DFT results

GGA-PBEsol predicts that CdHgSe2 [R3m] (remark: without LO-TO splitting) has a highest zone-center phonon of 180 cm⁻¹. MACE-MPA-0 (machine-learned potential) gives PdGa<sub>2</sub> [Fm-3m] (remark: without LO-TO splitting) a highest zone-center phonon of 156 cm⁻¹. SevenNet-l3i5 (machine-learned potential) gives Ba<sub>2</sub>TiMnSe<sub>6</sub> [P-3m1] (+2.25% biaxial strain in the (0001) plane, other dimensions held) (remark: not the ground state; without LO-TO splitting) a highest zone-center phonon of 259 cm⁻¹. PET-OMat-S (machine-learned potential) gives Mn<sub>2</sub>CoZn [P4mm] (-0.75% biaxial strain in the (100) plane) (remark: without LO-TO splitting) a highest zone-center phonon of 243 cm⁻¹. r2SCAN meta-GGA gives Si<sub>5</sub>C<sub>3</sub>Ge<sub>2</sub> [I-4m2] (remark: without LO-TO splitting) a highest zone-center phonon of 706 cm⁻¹. HSE06 hybrid DFT predicts that Ga<sub>2</sub>SbS<sub>4</sub> [I4/m] (remark: without LO-TO splitting) has a highest zone-center phonon of 396 cm⁻¹. GGA-PBEsol gives CdZnSe<sub>2</sub> [P-4m2] (+2% biaxial strain in the (001) plane, other dimensions held) (remark: without LO-TO splitting) a highest zone-center phonon of 186 cm⁻¹. PET-OMat-S (machine-learned potential) predicts that Fe<sub>3</sub>Ga [Immm] (remark: without LO-TO splitting) has a highest zone-center phonon of 275 cm⁻¹.